Calculated properties

When KLiO (F$\bar{4}$3m) is calculated with DFT-r2SCAN, the calculated direct band gap is 3.145 eV.